Computed values

CH3CH(CH2)OH on Rh(111) | r²SCAN+rVV10//rev-vdW-DF2 (remark: the same calculation in rev-vdW-DF2 missed its lab check; the slab's lower magnetic state isn't used) | formation energy w.r.t. CH4(g) + H2O(g) + H2(g) 1.88 eV
wurtzite GaN [P6_3mc], Nb_Ga, net magnetization 1 μB (q = +1), 2 μB (q = 0) | HSE06 | generalised configuration coordinate offset ΔQ between the +1 and 0 charge states 1.35 amu^½ Å | max. atomic displacement, +1/0 0.10 Å
lutetium iridium silicide (Lu2Ir3Si5) [Ibam], structure optimized with r2SCAN, axes chosen so that b > a > c | HSE06 + Boltzmann transport with a constant mean free path (remark: the same calculation in r2SCAN missed its lab check) | ordinary RH at 295 K (H ∥ a, low-field limit, negative if electron-like) 8.87 ×10⁻¹⁰ m³/C | ordinary RH (B ∥ b, B → 0, 295 K) 0.154 ×10⁻¹⁰ m³/C | normal Hall coefficient at 295 K in a weak magnetic field parallel to c (negative for n-type conduction) 6.04 ×10⁻¹⁰ m³/C | orientation-averaged normal Hall coefficient at 295 K (low field, negative for n-type conduction) 5.02 ×10⁻¹⁰ m³/C
Cl-terminated Si(001)-(2×1), reaction Ge2H6(g) + Cl* → GeH3* + GeH3Cl(g) (exchange with a surface group; the two bonds swap partners) at a surface Ge atom next to Si, in-plane supercell area 2.36 nm² | r²SCAN+rVV10 | zero-point energy correction to the activation energy from the adsorbed state -0.03 eV | ZPE correction to the transition state energy, referenced to the separated reactants -0.01 eV | zero-point vibrational contribution to ΔE_ads in the pre-reaction state 0.01 eV | zero-point correction to ΔE_rxn, from the separated reactants to the separated products 0.02 eV
clean Ru(0001), reaction Hf(NMe2)4 → C8H23HfN4* + H* (by C-H scission; Hf(NMe2)4 = tetrakis(dimethylamido)hafnium) at a full inhibitor layer of trimethylamine (bound by NMe3 → C3H8N* + ½ H2; 3.2 per nm²), less one molecule per cell,, in-plane cell area 1.57 nm² | optB88-vdW//r²SCAN+rVV10 (remark: not checked against measurements) | transition-state level, with the zero of energy at the separated reactants -0.29 eV | Ea from the adsorbed state 0.89 eV | shift of the transition-state energy by the inhibitor, inhibited less uninhibited surface, each at its best site 2.44 eV | adsorbed-product state energy with respect to the isolated reactants -0.88 eV
α-quartz SiO2(0001) slab with a geminal hydroxyl coverage of 9.7 OH/nm², ordered monolayer of the aminosilane C14H16F17NSi (O-H* + R-SiMe2(NMe2) → O-SiMe2R* + HNMe2, R = 1H,1H,2H,2H-perfluorodecyl), molecules packed at 1.95 per nm², 2 to a cell | rev-vdW-DF2 (remark: this kind of calculation missed its lab check; such tilts were far too large) | average chain tilt angle with respect to the surface normal 56.5 degrees
amorphous InGaZnO4, O atom (bonded to 2 Ga and 1 Zn; 2.89 Å from the defect) at an O vacancy holding two H (charge 0; as two H on metals; the missing O was bonded to 1 Ga and 2 Zn; nearest metals Zn at 1.5 Å, Zn at 2.7 Å, Zn at 2.8 Å, Zn at 3.5 Å and Ga at 3.5 Å) | r²SCAN (remark: not checked against measurements; a learned potential made the glass; the structure isn't a minimum in HSE06; includes a lasting rearrangement of the glass; with the core hole its sign may differ) | O 1s BE shift (initial state only) vs. mean O BE of the defect-free film -0.25 eV | initial-state oxygen 1s core-electron binding energy minus that of the same atom without the defect -0.62 eV
one In atom on free-standing monolayer 1H-MoS2 with O in place of one S of the upper face | r²SCAN+rVV10 (remark: not checked against measurements) | out-of-plane diffusion barrier across the sheet from the top side, from the landing site 6.87 eV | ΔE‡ for upward passage through the sheet, relative to the landing site on the lower face 6.44 eV